Computed values

## In2O3 (Ia-3) with S on 1.04% of the O sites (4.8×10²⁰ cm⁻³), periodic array of neutral dopants, at the undoped r2SCAN lattice, no spin-orbit coupling
LAK on r²SCAN geometries results
remark: not checked against measurements
shift of the valence band edge on doping (aligned at the host's cores): -0.007 eV
spectral weight kept by the valence band edge: 95 %
share of the valence band edge on S: 2.1 %
shift of the conduction band edge on doping (aligned at the host's cores): 0.046 eV
spectral weight kept by the conduction band edge: 99 %
share of the conduction band edge on S: 0.6 %

## In2O3:B (Ia-3, 6.25% of In sites, [B] = 1.9×10²¹ cm⁻³), neutral dopant in a periodic supercell, site coordinated by 6 O, undoped r2SCAN lattice parameters, site symmetry 1, without SOC
r2SCAN results
remark: not checked against measurements; another form is close in energy, and other methods may prefer it
shift of the valence band edge on doping (aligned at the host's cores): 0.045 eV
spectral weight kept by the valence band edge: 63 %
share of the valence band edge on B: 0.0 %
shift of the conduction band edge on doping (aligned at the host's cores): 0.090 eV
spectral weight kept by the conduction band edge: 89 %
share of the conduction band edge on B: 0.6 %